DFT results

According to PBEsol ΔSCF on r²SCAN+rVV10 geometries, a surface Si atom (bonded to 3 N, and to F of the adsorbate; 1.7 Å below the adsorbate-free surface's top heavy atom) beside reacted CF4 (split into CF2 (on N) and 2 × F (on Si)) on bare (0001) β-Si3N4 (surface coverage 0.67 nm⁻²) (remark: its lab check passed, but had no case like this; the surface is metastable, as it has a lower form; other products may be lower) has a Si 2p3/2 core-level binding energy (CLBE, from the surface's pre-adsorption vacuum level, aligned to one measured peak) of 107.22 eV and a Si 2p3/2 CLS relative to the substrate component of 0.49 eV.

At the HSE06 ΔSCF on r²SCAN+rVV10 geometries level, a surface Si atom (bonded to 3 Si, and to C of the adsorbate; 0.1 Å above the adsorbate-free surface's top heavy atom) beside reacted CO (inserted into a surface Si-Si bond) on Si(111)-2×2 with adatoms plus rest atoms, clean (surface coverage 0.65 nm⁻²) (remark: the real surface's full reconstruction is left out; other products may be lower) shows a Si 2p3/2 core-level binding energy (CLBE, from the surface's pre-adsorption vacuum level, aligned to one measured peak) of 104.70 eV and a Si 2p3/2 CLS relative to the substrate component of 0.59 eV.

At the HSE06 ΔSCF on r²SCAN+rVV10 geometries level, a surface Si atom (bonded to 3 O, and to O of the adsorbate; 0.1 Å below the adsorbate-free surface's top heavy atom; one of 2 alike) beside reacted O3 (split into OH (with H from the slab, on Si) and HO2 (with H from the slab, on Si)) on α-cristobalite SiO2(101) with 4.9 Si-H per nm² (coverage 0.61 per nm²) (remark: its lab check passed, but had no case like this; other products may be lower) shows a Si 2p3/2 core-level binding energy (CLBE, from the surface's pre-adsorption vacuum level, aligned to one measured peak) of 108.29 eV and a Si 2p3/2 CLS relative to the substrate component of -0.06 eV.